We ran PBEsol on the (110) surface of thortveitite-type Y$_2$Si$_2$O$_7$ (t$_{film}$ = 5.4 Å) and found that its electron affinity is 2.42 eV. We ran HSE06@PBE on the (11$\bar{2}$0) surface of Br1 Cs1 F6 [R$\bar{3}$] (t$_{film}$ = 8.0 Å) and found that its electron affinity is 3.99 eV. We ran PBEsol on C2 V1 W1 Zr1 [R3m] and found that its volume is 12.0 Å³/atom. When the (001) surface of O1 S1 Sn1 [P2$_1$3] (t$_{film}$ = 8.6 Å) is calculated with PBE, the electron affinity is 5.26 eV. We ran PBEsol on an isolated sheet of Pt3 S1 Se4 Te1 and found that its mean distance to the nearest neighbour is 2.477 Å, its height between the outermost atoms is 2.928 Å, its lattice constant a is 3.709 Å, its lattice constant b is 19.26 Å, its mean distance from S to its 3 nearest neighbours is 2.411 Å and its mean distance from Te to its 3 nearest neighbours is 2.623 Å. We ran PET-MAD-S 1.6 (machine-learned potential) on the (110) surface of LiBi [P4/mmm] (4.7 Å film) and found that its surface energy is 0.31 J/m2. We ran PBE on the (010) surface of Na2MnCl4 [Pbam] (12.0 Å film) and found that its ionization energy is 5.73 eV. When a neutral Ga-on-In antisite in InGaAl2N4 [P-42m] (32-atom cell, from the pure elements) is calculated with LDA (remark: doubtful: it includes the strain energy of another functional's geometry), the formation energy is -1.34 eV. When the (10$\bar{1}$0) surface of wurtzite ZnSe (t$_{film}$ = 3.4 Å) is calculated with PBE, the electron affinity is 3.34 eV. Measurements on ZnSe (cubic, F-43m) find an electron affinity of 4.09 eV. When the (010) surface of Mg1 Mn1 S2 [Cm] (t$_{film}$ = 5.5 Å) is calculated with PBE (remark: not the ground state), the electron affinity is 4.15 eV. We ran r²SCAN on Ca1 Mg1 Ni4 O8 [I$\bar{4}$] and found that its formation energy is -1.64 eV/atom. We ran LDA on the (001) surface of rocksalt HfC (t$_{film}$ = 4.6 Å) and found that its density of states within about 0.2 eV of the Fermi level is 0.132 states/eV per atom. We ran r²SCAN on Ge substituting for Ga in PtHg2GaPb2 [R-3m] (1 in 4) (remark: doubtful: it includes the strain energy of another functional's geometry) and found that its substitution energy is 0.55 eV. When a S$_{Se}$ center in I1 Sb1 Se1 [Pnma] (1-in-8 replacement) is calculated with PBE+D3(BJ), the substitution energy is -0.17 eV. We ran PBE on CuPt-ordered In$_{0.5}$Ga$_{0.5}$As and found that its formation energy is -0.28 eV/atom. We ran PBEsol on Ba1 O4 W1 [I4$_1$/amd] and found that its formation energy is -2.67 eV/atom. In the lab, Ba1 O4 W1 (I41/a) shows a formation enthalpy of -407.7 kcal/mol (298 K). When an isolated sheet of Pt1 S2 [P$\bar{3}$m1] (thickness of 2 layers) is calculated with LDA, the ionization energy is 5.45 eV. We ran PET-OMat-S+D3(BJ) (machine-learned potential) on ordered In$_{0.5}$Al$_{0.5}$P$_{0.5}$As$_{0.5}$ [P3m1] and found that its elastic constant C44 is 27.06 GPa, its Poisson's ratio (Hill average) is 0.296, its longitudinal speed of sound in a polycrystal is 5.073 km/s, its transverse speed of sound in a polycrystal is 2.733 km/s and its elastic Debye temperature is 314.5 K. We ran LDA on a neutral V$_{Ge}$ center (next to 1 Ge and 3 Si) in ordered Si$_{0.5}$Ge$_{0.5}$ [P$\bar{3}$m1] (32-atom simulation cell, -1.2% equibiaxial strain parallel to (0001)) and found that its largest spin moment on one atom is 0.000 μB. We ran PBEsol on an As$_{Te}$ center in Ru1 Te1 Ti1 [F$\bar{4}$3m] (1-in-8 replacement) and found that its substitution energy is 0.41 eV. When the (11$\bar{2}$0) surface of Al3 As1 Sb2 [P3m1] (t$_{film}$ = 4.2 Å) is calculated with PBE (remark: doubtful: it includes the strain energy of another functional's geometry), the surface energy is 0.48 J/m2. When the (110) surface of B2 FeRh (t$_{film}$ = 10.6 Å) is calculated with optB88-vdW, the net magnetic moment is 2.11 μB/atom. When the (010) surface of Ag1 Cu3 Pt2 [Amm2] (t$_{film}$ = 7.4 Å) is calculated with rev-vdW-DF2 (remark: doubtful: it includes the strain energy of another functional's geometry), the surface energy is 1.73 J/m2. When a sheet of WSTe [P-3m1] (1 layer) is calculated with PBE, the hole mass (harmonic mean over directions) is 4.901 m_e.